FeNi5B4 (C2/m) by PBEsol -> N(E) within ~0.4 eV of EF 0.543 states/eV per atom, spin polarization near EF -14.95 %, highest spin magnetic moment among all atomic sites 1.570 μ_B
Zn3S2Se (I-4m2), neutral O at an interstitial site (O_i), 30-atom simulation cell, with respect to the elemental phases by r2SCAN -> formation energy E_f 0.22 eV
Ag3InTiSe4 (P-43m), neutral Ag-on-Ti antisite, 36-atom cell by PBEsol -> net magnetic moment of the simulation cell (spin only) 3.001 μ_B, highest spin magnetic moment among all atomic sites 0.193 μ_B
CrN2 (chromium dinitride) (P-6m2), (11-20)-oriented surface, 6.7 Å thick film by r2SCAN (remark: doubtful) -> specific surface energy 2.47 J/m2
W5Mo(1 1 0) surface (C2/m), 12.0 Å thick film by PET-OMat-S (machine-learned potential) -> specific surface energy 3.52 J/m2
LaY3Ni8 (Cm), neutral Ni vacancy (VNi) (site 3 of 4), simulation box of 36 atoms by PBEsol -> N(E) within ~0.4 eV of EF 0.668 states/eV per atom
Cu3Al (I4/mmm) by OFR2 -> N(E) within ~0.4 eV of EF 0.296 states/eV per atom
WSi7GeC7 (Cm), close pair by r2SCAN -> N(E) within ~0.4 eV of EF 0.169 states/eV per atom
GaAlBAs3 (Pm), Ga-site In (InGa) (site 1 of 2), sublattice concentration 1/4 by r2SCAN -> cell parameter a 6.689 Å, b 3.811 Å, length of lattice vector c 9.428 Å, average nearest-neighbor distance at the 4-coordinate dopant site 2.529 Å, ΔV/V (per-atom volumes) 2.262 %
NaLiTe(0 1 0) surface (Pnma), 9.1 Å thick film by LDA -> specific surface energy 0.49 J/m2
Tl2MnGeCl6 (R-3) by PBEsol (remark: not the ground state) -> mean atomic volume 25.4 Å^3/atom
NbP2 (niobium diphosphide) (C2/m), (1 1 0)-oriented surface, 6.0 Å thick film by HSE03 -> computed band gap 0.00 eV
VW4Ge2Si8 (Fmm2), neutral antisite Ge on the W sublattice (Ge_W) (next to 3 Ge and 7 Si), 45-atom simulation cell, with respect to the elemental phases by HSE06 (remark: doubtful: it includes the strain energy of another functional's geometry) -> formation energy E_f 4.50 eV
KLaSn2O6 (I-42m) by MACE-MPA-0 (machine-learned potential) -> E_f -2.24 eV per atom
ScInAlN3 (P3m1), neutral N vacancy (VN) (next to 3 In and 1 Sc), simulation box of 48 atoms by r2SCAN -> computed HOMO-LUMO energy gap ΔEHL 0.000 eV
NbMoS3Se (Cm), Se-site Bi (BiSe) (next to 3 Mo), sublattice concentration 1/6 by OFR2 (remark: doubtful) -> net magnetic moment of the simulation cell (spin only) 0.154 μ_B